At the DFT (PBEsol) level, rhombohedral AgNaF₂ [R3̄m] shows a lattice constant a of 3.259 Å, a lattice constant c of 19.64 Å, a density of 4.656 g/cm³, a mean distance to the nearest neighbour of 2.088 Å and a shortest distance between two atoms of 2.033 Å.

According to r2SCAN meta-GGA, In on the Si site (InSi) in tetragonal Ni₂ZrSi₂ [I4/mmm] (1 out of 10) has a lattice constant a of 3.795 Å, a lattice constant c of 9.732 Å, a mean distance from the doped site to its 5 nearest neighbours of 2.472 Å and a change in volume per atom of 3.339 %.

At the r2SCAN meta-GGA level, Hg on the In site (HgIn) in orthorhombic InPd₃ [Pmmn] (1 out of 8) shows a lattice constant a of 4.617 Å, a lattice constant b of 5.816 Å, a lattice constant c of 4.771 Å, a mean distance from the doped site to its 12 nearest neighbours of 2.847 Å and a change in volume per atom of 0.140 %.

According to r2SCAN meta-GGA, Fe on the Co site (FeCo) (site 6 of 7) in trigonal Cu₇Co₇Ru₂ [P3m1] (x_Fe = 4.76%) has a lattice constant a of 2.548 Å, a lattice constant c of 33.13 Å, a mean distance from the doped site to its 12 nearest neighbours of 2.555 Å and a change in volume per atom of 0.315 %.

At the DFT (PBEsol) level, orthorhombic GaCr₃C [Cmcm] shows a lattice constant a of 2.822 Å, a lattice constant b of 9.859 Å and a lattice constant c of 7.803 Å.

At the r2SCAN meta-GGA level, trigonal Sn₆InCu₃Au₂ [P3̄m1] shows a lattice constant a of 4.320 Å, a lattice constant c of 16.00 Å, a density of 9.062 g/cm³, a mean distance to the nearest neighbour of 2.693 Å and a shortest distance between two atoms of 2.612 Å.

According to r2SCAN meta-GGA, tetragonal MoW₂VSi₈ [P4/mmm] has a lattice constant a of 3.186 Å and a lattice constant c of 15.60 Å.

According to DFT (PBEsol), In3GaTe4 [Pmmm] has a lattice constant a of 4.309 Å, a lattice constant b of 6.083 Å and a lattice constant c of 8.592 Å.